* C1 Ta1 [Fm3̄m, no. 225], interstitial Sb (Sbᵢ) diffusion: optB86b-vdW on r2SCAN geometries (remark: not checked against measurements) migration barrier (in all three dimensions) 4.32 eV, solution energy at the highest saddle (against bulk Sb) 17.27 eV, energy of the true interstitial above the lowest form, where it takes a host atom's site 3.37 eV, migration barrier as a true interstitial, never resting on a host atom's site 1.13 eV
* α-Ta, vacancy-mediated Ti diffusion on the Ta sublattice, path: the lowest for long-range travel: r2SCAN meta-GGA migration barrier 0.83 eV
* diffusion of the pair of substitutional Si and a vacancy on Al sites along the coincidence interface of Al3Sc(111) with Ti-terminated TiN(111), commensurate 1:4 interface supercell, rotated 0°, TiN strained -3.4%/-3.4%: DFT (PBEsol) (remark: the same calculation in r2SCAN missed its lab check; an idealized interface) migration barrier (along [10-1]) 1.46 eV, migration barrier (along [-12-1]) 1.46 eV, migration barrier in the easiest direction minus the bulk's 0.40 eV, migration barrier in the easiest direction minus the bulk's, plus the segregation energy 0.16 eV
* Al3 Ru2 [I4/mmm, no. 139], Be diffusing by the vacancy mechanism, replacing aluminum, with an aluminum-site vacancy as its partner: optB86b-vdW on r2SCAN geometries (remark: not checked against measurements; activation energies built on it missed their lab check) migration barrier (within the (001) plane) 0.86 eV, upper bound on the migration barrier (in all three dimensions) 3.34 eV, top of the highest hop in which the guest moves (above the lowest guest-vacancy pair) 0.86 eV
* Zr [P6₃/mmc, no. 194], Re diffusing by the vacancy mechanism, replacing zirconium, with a zirconium-site vacancy as its partner: optB86b-vdW on r2SCAN geometries (remark: not checked against measurements) migration barrier (within the (001) plane) 1.07 eV, upper bound on the migration barrier (in all three dimensions) 1.25 eV, top of the highest hop in which the guest moves (above the lowest guest-vacancy pair) 1.07 eV, solute-vacancy binding energy (positive if they attract) 0.34 eV
* diffusion of the pair of substitutional Zn and a vacancy on Ru sites in bulk CsCl-type RuAl: DFT (PBEsol) (remark: not checked against measurements) migration barrier 2.43 eV
* N1 Nb1 [P6̄m2, no. 187], interstitial Mn (Mnᵢ) diffusion: PBEsol on r2SCAN geometries (remark: not checked against measurements) migration barrier (in all three dimensions) 2.83 eV, solution energy at the highest saddle (against bulk Mn) 9.57 eV
* MoSi2 [I4/mmm], Ir migration by the vacancy mechanism, on Mo's site, paired with a vacancy of Mo: optB86b-vdW on r2SCAN geometries (remark: not checked against measurements; an upper bound; activation energies built on it missed their lab check) migration barrier (within the (001) plane) 5.80 eV, upper bound on the migration barrier (in all three dimensions) 8.75 eV, top of the highest hop in which the guest moves (above the lowest guest-vacancy pair) 4.10 eV
* Si2N2O [Cmc21], Ag migration by the interstitial mechanism, path: the lowest for long-range travel along one line, charge +1: r2SCAN meta-GGA (remark: not checked against measurements) migration barrier 0.67 eV, migration volume (positive if pressure raises the barrier) 5.5 Å³, slope of the migration barrier with tensile biaxial strain in the (001) plane -86 meV/%, slope of the migration barrier with tensile strain under uniaxial stress along [100] 7 meV/%
* diffusion of the interstitial O in bulk IrAl: r2SCAN meta-GGA (remark: this method missed its lab check) migration barrier 0.26 eV
* ScAl [Pm-3m], Ti migration by the vacancy mechanism, on Al's site, paired with a vacancy of Al: RPBE on r2SCAN geometries (remark: not checked against measurements; the whole cell distorts, so it may depend on the cell's size; an upper bound; activation energies built on it missed their lab check) migration barrier (in all three dimensions) 2.59 eV, top of the highest hop in which the guest moves (above the lowest guest-vacancy pair) 1.66 eV
* Nb1 Si2 [P6₂22, no. 180], interstitial Ga (Gaᵢ) diffusion: r2SCAN meta-GGA (remark: not checked against measurements) migration barrier (along [001]) 0.67 eV, migration barrier (in all three dimensions) 0.70 eV, solution energy at the highest saddle (against bulk Ga) 4.13 eV